DFT results

Compound  Space group  System  Theory  Remark  Result
Zn₁₀S₆Te₃Se  P1  -  PET-OMat-S+D3(BJ) (machine-learned potential)  -  volume per atom 22 A^3/atom
CaZn₂Si₂ (100)  Imm2  8.2 Å film  DFT (LDA)  doubtful: it includes the strain energy of another functional's geometry  surface energy 1.1 J/m²